Simulation summary

| Crystal | Space group | Theory | Formation energy [eV atom⁻¹] |
|---|---|---|---|
| Cr1 Ti5 | P-62m | r2SCAN | 0.11 |